First-principles data

DFT-PBEsol gives Fe2Co2PdPtNi2 [Pmmm, orthorhombic] (SL with (m, n) = (1, 1)) a mean density of states in a window of roughly ±0.4 eV centred on E_F of 0.827 states/eV per atom, a near-E_F spin polarization of -48.15 % and a largest on-site spin moment of 2.849 μ_B.

DFT-r2SCAN predicts that H-phase Ti2AlN has a mean density of states in a window of roughly ±0.4 eV centred on E_F of 0.426 states/eV per atom.

DFT-PBE gives Pt [Fm-3m, cubic] (remark: doubtful) a mean density of states in a window of roughly ±0.4 eV centred on E_F of 1.554 states/eV per atom.

DFT-PBEsol predicts that CoIrNi2Cu4 [Pm, monoclinic] (SL with (m, n) = (1, 1)) has a mean density of states in a window of roughly ±0.4 eV centred on E_F of 0.950 states/eV per atom, a near-E_F spin polarization of -40.61 % and a largest on-site spin moment of 1.614 μ_B.

revPBE predicts that ordered Hf0.5Zr0.5TiN [Pm, monoclinic] (SL with (m, n) = (1, 1)) has a mean density of states in a window of roughly ±0.4 eV centred on E_F of 0.517 states/eV per atom.

DFT-PBE gives fcc Ir [Fm-3m, cubic] a mean density of states in a window of roughly ±0.4 eV centred on E_F of 0.935 states/eV per atom.

DFT-PBE gives PdPtNi2Ge4 [Pm, monoclinic] (SL with (m, n) = (2, 2)) a mean density of states in a window of roughly ±0.4 eV centred on E_F of 0.314 states/eV per atom.

DFT-PBE predicts that ordered LiAlPI0.5Br0.5 [P3m1, trigonal] (SL with (m, n) = (1, 1)) has a mean density of states in a window of roughly ±0.4 eV centred on E_F of 0.301 states/eV per atom.

r2SCAN+D3(BJ) predicts that Ag3Au3Sn2 [P-6m2, hexagonal] (remark: doubtful: the average over energy may be far from the value at the Fermi level itself, and can even change the other way) has a mean density of states in a window of roughly ±0.4 eV centred on E_F of 0.264 states/eV per atom.

DFT-r2SCAN predicts that TaVCN [P3m1, trigonal] has a mean density of states in a window of roughly ±0.4 eV centred on E_F of 0.589 states/eV per atom.

rSCAN gives ordered Pt3Sb0.5As0.5 [P4/nmm, tetragonal] (SL with (m, n) = (2, 2)) a mean density of states in a window of roughly ±0.4 eV centred on E_F of 0.406 states/eV per atom.

DFT (LDA) predicts that TiMoSSe2Te [Pm, monoclinic] (SL with (m, n) = (2, 2)) has a mean density of states in a window of roughly ±0.4 eV centred on E_F of 0.384 states/eV per atom.

DFT-PBE predicts that ZrMoN2 [P-6m2] has a mean density of states in a window of roughly ±0.4 eV centred on E_F of 0.505 states/eV per atom.

DFT-r2SCAN predicts that Au3CuSn2Sb2 [P2/m, monoclinic] (SL with (m, n) = (1, 1)) has a mean density of states in a window of roughly ±0.4 eV centred on E_F of 0.379 states/eV per atom.

DFT-r2SCAN gives Co4NiCu3 [P2, monoclinic] a mean density of states in a window of roughly ±0.4 eV centred on E_F of 0.790 states/eV per atom, a near-E_F spin polarization of -64.16 % and a largest on-site spin moment of 2.019 μ_B.

DFT-PBEsol gives Zr2Ta2C2PN [P4/mmm] (2 + 2 superlattice) a mean density of states in a window of roughly ±0.4 eV centred on E_F of 0.344 states/eV per atom.

WC gives PdNiSeTe [P3m1, trigonal] a mean density of states in a window of roughly ±0.4 eV centred on E_F of 0.621 states/eV per atom.

DFT-PBE gives Hf5Nb [Cm, monoclinic] a mean density of states in a window of roughly ±0.4 eV centred on E_F of 1.131 states/eV per atom.

DFT-r2SCAN gives CoFe [P-6m2, hexagonal] a mean density of states in a window of roughly ±0.4 eV centred on E_F of 1.084 states/eV per atom and a near-E_F spin polarization of -79.12 %.

rSCAN predicts that LaGe2 [P6/mmm, hexagonal] has a mean density of states in a window of roughly ±0.4 eV centred on E_F of 0.583 states/eV per atom.

rSCAN gives ordered Hf0.25Zr0.75C [Cmmm, orthorhombic] a mean density of states in a window of roughly ±0.4 eV centred on E_F of 0.140 states/eV per atom.

DFT-PBE predicts that AgAuPdSn [Pmn21, orthorhombic] has a mean density of states in a window of roughly ±0.4 eV centred on E_F of 0.374 states/eV per atom.

revTPSS gives Zr3O [P6322] a mean density of states in a window of roughly ±0.4 eV centred on E_F of 0.669 states/eV per atom.

DFT-PBEsol gives Nb4AlGaC2 [P-6m2] (1 + 1 superlattice) a mean density of states in a window of roughly ±0.4 eV centred on E_F of 0.401 states/eV per atom.

PW91 predicts that TaW2 [Fmmm] has a mean density of states in a window of roughly ±0.4 eV centred on E_F of 0.478 states/eV per atom.

DFT (LDA) gives CuGaO2 [P3m1, trigonal] (remark: doubtful) a mean density of states in a window of roughly ±0.4 eV centred on E_F of 0.339 states/eV per atom.

PW91 gives NbWSe4 [P-6m2] a mean density of states in a window of roughly ±0.4 eV centred on E_F of 0.393 states/eV per atom.

DFT-r2SCAN gives TiCrCo2Sb2 [R3m, rhombohedral] (remark: doubtful) a mean density of states in a window of roughly ±0.4 eV centred on E_F of 0.401 states/eV per atom, a near-E_F spin polarization of 81.06 % and a largest on-site spin moment of 3.078 μ_B.

DFT-r2SCAN gives Ti2MoWC2 [P3m1] (2 + 2 superlattice) a mean density of states in a window of roughly ±0.4 eV centred on E_F of 0.431 states/eV per atom.

AM05 predicts that AgLi2Bi [Fm-3m] (remark: doubtful: the cell's symmetry or starting geometry may have kept it from a lower structure) has a mean density of states in a window of roughly ±0.4 eV centred on E_F of 0.269 states/eV per atom.

DFT-r2SCAN gives CoNiGeSi [Pm] a mean density of states in a window of roughly ±0.4 eV centred on E_F of 0.338 states/eV per atom.

PW91 predicts that CoPtNi2 [P2/m, monoclinic] has a mean density of states in a window of roughly ±0.4 eV centred on E_F of 1.311 states/eV per atom, a near-E_F spin polarization of -60.56 % and a largest on-site spin moment of 1.739 μ_B.